rMS-RPBEl predicts that Pb3ZnS3Te (Pm) has an electron band mass of 0.67 m_0.

r2SCAN gives iridium(IV) oxide (P42/mnm) a c-axis resistivity–mean free path product of 16.05 10⁻¹⁶ Ω m².